compound; symmetry; case; theory; computed bandgap [eV]
In3Fe3Mn2; Pmmm; -; DFT (r2SCAN); 0.00
MgRb2IBr3; Immm; P = 6 GPa; evGW0@PBEsol; 6.00
Ta3TiC2Pb2; P3m1; -; hybrid DFT (HSE06); 0.00
Zn2AuCdY4; Pmm2; -; HSEsol; 0.00